Task: estimate the HSE result for a (100)-oriented surface of Au₂In [Cmc2₁] (film thickness 8.8 Å) (remark: doubtful: the cells may differ in a second way, such as a distortion that only some of them made, so their differences needn't come from the stated change).
Answer: workfunction 4.34 eV